Calculated properties

At the Slack's formula on r²SCAN+U's elastic constants level, As2 Ba1 Mn2 O9 (C2, #5) shows a lattice thermal conductivity estimated with the Slack equation at room temperature of 2.1 W/m-K.